Simulation summary

At the mBEEF level, Zn substituting for B in AgBGeO4 (space group I-4) (1 in 4) shows a total spin moment ms of the cell of 1 μB and a largest on-site spin moment of 0.142 μB. According to EV93, a neutral Gd-on-Mn antisite in GdMnGe2O7 (space group Cmme) (44-atom cell) has a total spin moment ms of the cell of 47 μB and a largest on-site spin moment of 6.765 μB. At the LDA level, a neutral H interstitial in C (space group P6/mmm) (72-atom cell) shows a total spin moment ms of the cell of 1 μB and a largest on-site spin moment of 0.227 μB. According to r2SCAN+D3(BJ)-ATM, a neutral lithium interstitial (Li_i) in Hf2Zr2S5Se3 (space group P3m1) (36-atom cell) (remark: doubtful) has a total spin moment ms of the cell of 0.250 μB and a largest on-site spin moment of 0.026 μB. At the LDA level, Cd substituting for Sc in ScBi2InO6 (space group R3) (25% Cd) shows a total spin moment ms of the cell of 1 μB and a largest on-site spin moment of 0.183 μB. According to PBEsol, neutral sulfur on the mercury site (S_Hg) in BeCdHgS3 (space group P3m1) (24-atom cell) has a total spin moment ms of the cell of 1.998 μB and a largest on-site spin moment of 0.576 μB. At the r2SCAN+D3(BJ) level, a tellurium-for-bromine substitution (Te_Br) (6-fold site) in RbLiBr2 (space group P4/nmm) (1 in 16) shows a total spin moment ms of the cell of 1 μB and a largest on-site spin moment of 0.502 μB. According to r2SCAN, a neutral Cl vacancy (site 2 of 2) in Na2LiScCl6 (space group R3) (40-atom cell) has a total spin moment ms of the cell of 1 μB and a largest on-site spin moment of 0.423 μB. According to LDA (VWN), a tungsten-for-bismuth substitution (W_Bi) (next to 3 S) in Bi3Te2S (space group P-3m1) (16.7% W) (remark: doubtful) has a total spin moment ms of the cell of 0.000 μB and a largest on-site spin moment of 0.000 μB. At the r2SCAN level, O substituting for P (site 5 of 5) in Ga2Al3P5 (space group Cm) (1 in 15) shows a total spin moment ms of the cell of 1 μB and a largest on-site spin moment of 0.216 μB. At the LDA+U level, N substituting for O (site 5 of 5) in U3H2O10 (space group P-1) (1 in 20) shows a total spin moment ms of the cell of 1 μB and a largest on-site spin moment of 0.340 μB. According to HSE06, neutral selenium on the vanadium site (Se_V) (site 2 of 3) in V5Se8 (space group C2/m) (26-atom cell) (remark: doubtful) has a total spin moment ms of the cell of 7.435 μB and a largest on-site spin moment of 1.918 μB. According to RS-DDH, the neutral potassium vacancy (V_K) (next to 6 I) in K5AuI4 (space group I4/mmm) (30-atom cell) (remark: doubtful) has a total spin moment ms of the cell of 0.500 μB and a largest on-site spin moment of 0.366 μB. According to r2SCAN+rVV10, the neutral potassium vacancy (V_K) (site 2 of 2) in K4Ag2SbBi (space group Amm2) (32-atom cell) (remark: doubtful) has a total spin moment ms of the cell of 0.499 μB and a largest on-site spin moment of 0.078 μB. At the HSE06 level, an arsenic-for-silicon substitution (As_Si) (site 1 of 4) in Ge3Si (space group P3m1) (1 in 12) (remark: doubtful) shows a total spin moment ms of the cell of 1 μB. At the r2SCAN+D3(BJ)-ATM level, Yb substituting for Si (site 1 of 2) in coesite (SiO2) (space group C2/c) (1 in 8) shows a total spin moment ms of the cell of 2 μB and a largest on-site spin moment of 1.079 μB. At the optPBE-vdW level, a molybdenum-for-nickel substitution (Mo_Ni) in trirutile NiTa2O6 (1 in 4) shows a total spin moment ms of the cell of 8 μB and a largest on-site spin moment of 2.266 μB. According to LC-ωPBE, neutral selenium on the thallium site (Se_Tl) in TlCuSe (space group P4/nmm) (24-atom cell) (remark: doubtful: a missing or small moment may come from starting with too little spin, or none) has a total spin moment ms of the cell of 0.000 μB and a largest on-site spin moment of 0.000 μB. According to r2SCAN, a neutral fluorine interstitial (F_i) in MnPbTeO6 (space group P312) (27-atom cell) (remark: not the ground state) has a total spin moment ms of the cell of 8 μB and a largest on-site spin moment of 2.573 μB. According to r2SCAN, a neutral native iron interstitial (Fe_i) in Rb2MgFeH6 (space group P-3m1) (60-atom cell) has a total spin moment ms of the cell of 4 μB and a largest on-site spin moment of 2.489 μB. At the r2SCAN level, a neutral native chlorine interstitial (Cl_i) in Fr2MoOCl5 (space group I4mm) (36-atom cell) (remark: doubtful: the moment doesn't fit the electron count, so bands are partly filled on this k-mesh) shows a total spin moment ms of the cell of 3.66 μB and a largest on-site spin moment of 0.424 μB. According to r2SCAN+rVV10, a titanium-for-vanadium substitution (Ti_V) in NiVO4 (space group Imma) (1 in 6) (remark: doubtful: the moment doesn't fit the electron count, so bands are partly filled on this k-mesh) has a total spin moment ms of the cell of 5.342 μB and a largest on-site spin moment of 0.832 μB. At the PBEsol level, an arsenic-for-sulfur substitution (As_S) (4-fold site) in YCuS2 (space group Pnma) (1 in 16) (remark: doubtful: the moment doesn't fit the electron count, so bands are partly filled on this k-mesh) shows a total spin moment ms of the cell of 0.668 μB and a largest on-site spin moment of 0.155 μB. According to LDA, a bismuth-for-silicon substitution (Bi_Si) in Li4Ca2MgSi2N6 (space group C2/m) (1 in 4) has a total spin moment ms of the cell of 0.999 μB and a largest on-site spin moment of 0.196 μB. At the PBEsol level, the neutral cobalt vacancy (V_Co) (site 3 of 3) in Ti3Nb3Co7 (space group R3m) (52-atom cell) (remark: doubtful: two programs disagree under PBEsol) shows a total spin moment ms of the cell of 5.933 μB. At the optB88-vdW level, an antimony-for-tellurium substitution (Sb_Te) in YSiTe3 (space group P-31m) (1 in 18) shows a total spin moment ms of the cell of 0.999 μB and a largest on-site spin moment of 0.213 μB. At the r2SCAN+D3(BJ) level, B substituting for C (site 1 of 4) in AgC6F5 (space group Cmcm) (4.17% B) shows a total spin moment ms of the cell of 1 μB and a largest on-site spin moment of 0.135 μB. At the MGGAC level, the neutral strontium vacancy (V_Sr) in Sr2LaTaO6 (space group P21/c) (40-atom cell) shows a total spin moment ms of the cell of 0.013 μB and a largest on-site spin moment of 0.004 μB. According to MS1, Ge substituting for Al (next to 4 P) in Al4P3As (space group Pmm2) (1 in 16) (remark: doubtful: the moment doesn't fit the electron count, so bands are partly filled on this k-mesh) has a total spin moment ms of the cell of 0.851 μB and a largest on-site spin moment of 0.119 μB. At the r2SCAN level, a neutral native silver interstitial (Ag_i) in RbAgO2 (space group Pmmm) (32-atom cell) shows a total spin moment ms of the cell of 1 μB and a largest on-site spin moment of 0.091 μB. At the r2SCAN+D4 level, the neutral zinc vacancy (V_Zn) (site 3 of 3) in KNaZn3O4 (space group Cm) (27-atom cell) shows a total spin moment ms of the cell of 1.99 μB and a largest on-site spin moment of 0.698 μB. According to SCAN+rVV10, a zirconium-for-copper substitution (Zr_Cu) in 3R-CuGaO2 (7.69% Zr) (remark: doubtful: the moment doesn't fit the electron count, so bands are partly filled on this k-mesh) has a total spin moment ms of the cell of 2.482 μB and a largest on-site spin moment of 0.946 μB.